Computed values

[r2SCAN] CaAu4Al3 (space group No. 123): quadrupole coupling size (Au) = 88.3 MHz, highest NQR line (Au) = 44.3 MHz
[r2SCAN] CsHgCdF6 (space group No. 12): quadrupole coupling size (Hg) = 106 MHz, highest NQR line (Hg) = 56.1 MHz
[r2SCAN] BaIr2Al3 (space group No. 63): quadrupole coupling size (Ir) = 637 MHz, highest NQR line (Ir) = 319 MHz
[r2SCAN+rVV10] hexagonal GeSb2Te4: quadrupole coupling size (Sb) = 6.29 MHz, highest NQR line (Sb) = 1.89 MHz
[r2SCAN] CaAuZn (space group No. 62): quadrupole coupling size (Au) = 209 MHz, highest NQR line (Au) = 105 MHz
[r2SCAN] BaAu2Ga2Sn (space group No. 164): quadrupole coupling size (Au) = 166 MHz, highest NQR line (Au) = 83.2 MHz
[r2SCAN] Sr2PtAuP2 (space group P-6m2): quadrupole coupling size (Au) = 656 MHz, highest NQR line (Au) = 328 MHz
[r2SCAN] MgAu2F12 (space group No. 15): quadrupole coupling size (Au) = 40.0 MHz, highest NQR line (Au) = 20.3 MHz
[r2SCAN] VIrGa (space group No. 63): quadrupole coupling size (Ir) = 99.9 MHz, highest NQR line (Ir) = 51.9 MHz
[r2SCAN] Pd4CuAu (space group No. 123): quadrupole coupling size (Au) = 16.5 MHz, highest NQR line (Au) = 8.24 MHz
[r2SCAN] Ba8MgGa2 (space group No. 44): quadrupole coupling size (Ga) = 12.3 MHz, highest NQR line (Ga) = 6.57 MHz
[r2SCAN] Mg2Ir2Zn (space group Immm): quadrupole coupling size (Ir) = 563 MHz, highest NQR line (Ir) = 299 MHz
[r2SCAN+rVV10] Ba2IrInN (space group No. 123): quadrupole coupling size (Ir) = 1157 MHz, highest NQR line (Ir) = 579 MHz, field gradient Vzz (In) = 1.30 ×10²¹ V/m², field gradient's asymmetry (In) = 0.65
[r2SCAN] La2Pt5B (space group No. 107): quadrupole coupling size (B) = 0.051 MHz, highest NQR line (B) = 0.026 MHz
[r2SCAN] SrIrAl4 (space group No. 63): quadrupole coupling size (Ir) = 136 MHz, highest NQR line (Ir) = 75.1 MHz
[r2SCAN] La2Pd4AuP3 (space group No. 115): quadrupole coupling size (Au) = 169 MHz, highest NQR line (Au) = 84.4 MHz
[r2SCAN] TiPt5Ga (space group P4/mmm): quadrupole coupling size (Ga) = 0.228 MHz, highest NQR line (Ga) = 0.114 MHz
[r2SCAN] La8RuPd2 (space group No. 12): quadrupole coupling size (Pd) = 141 MHz, highest NQR line (Pd) = 41.8 MHz
[r2SCAN] MgPd3Au2 (space group No. 65): quadrupole coupling size (Au) = 87.6 MHz, highest NQR line (Au) = 44.7 MHz
[r2SCAN] NiPd3Au4 (space group No. 139): quadrupole coupling size (Au) = 57.4 MHz, highest NQR line (Au) = 30.7 MHz
[r2SCAN] MnNi2Ir (space group No. 119): quadrupole coupling size (Ir) = 10.1 MHz, highest NQR line (Ir) = 5.04 MHz
[r2SCAN] TiTaRhPt (space group I-4m2): quadrupole coupling size (Ta) = 331 MHz, highest NQR line (Ta) = 71.0 MHz, field gradient Vzz (Rh) = -0.77 ×10²¹ V/m², field gradient Vzz (Pt) = -4.89 ×10²¹ V/m², field gradient's asymmetry (Pt) = 0.00
[r2SCAN] TiAuB (space group No. 63): quadrupole coupling size (Au) = 163 MHz, highest NQR line (Au) = 81.7 MHz, field gradient's asymmetry (B) = 0.43
[r2SCAN+rVV10] BiAuTe (space group No. 156): quadrupole coupling size (Au) = 9.97 MHz, highest NQR line (Au) = 4.98 MHz
[r2SCAN+rVV10] beta-Cu2HgI4 (space group No. 121): quadrupole coupling size (Hg) = 8.17 MHz, highest NQR line (Hg) = 4.08 MHz
[r2SCAN] CuIrS2 (space group No. 12): quadrupole coupling size (Ir) = 200 MHz, highest NQR line (Ir) = 105 MHz
[r2SCAN] Nb3Mo2Ir (space group No. 65): quadrupole coupling size (Ir) = 473 MHz, highest NQR line (Ir) = 237 MHz
[r2SCAN] Mn6CoIr (space group No. 38): quadrupole coupling size (Ir) = 188 MHz, highest NQR line (Ir) = 94.1 MHz
[r2SCAN] Mg2Ir3P (space group No. 166): quadrupole coupling size (Ir) = 419 MHz, highest NQR line (Ir) = 214 MHz
[r2SCAN] V4Mo3Ir (space group P4/mmm): quadrupole coupling size (Ir) = 34.7 MHz, highest NQR line (Ir) = 17.4 MHz
[r2SCAN] Pd2AuZn6 (space group No. 189): quadrupole coupling size (Au) = 40.1 MHz, highest NQR line (Au) = 20.0 MHz
[r2SCAN] LaCeZn2As2O2 (space group No. 99): quadrupole coupling size (Zn) = 2.33 MHz, highest NQR line (Zn) = 0.666 MHz, field gradient Vzz (O) = -0.54 ×10²¹ V/m², field gradient's asymmetry (O) = 0.68, quadrupole coupling size (O) = 0.335 MHz, highest NQR line (O) = 0.093 MHz